Calculated properties

- Cu$_2$Zn (space group I4/mmm, #139), neutral O interstitial, 27-atom supercell, referenced to the pure elements: DFT-PBEsol defect formation enthalpy ΔH$_f$ 0.11 eV
- LuCoMnSi2 (space group I-4m2), Ti substituting for Lu, 1 in 5: DFT-r2SCAN electronic DOS in a window of about ±0.4 eV centered on the Fermi energy 0.508 states/eV per atom, degree of spin polarisation around E$_F$ 25.36 %, net μ$_{spin}$ per cell 18.39 Bohr magnetons, largest single-site spin moment (m$_{max}$) 2.935 Bohr magnetons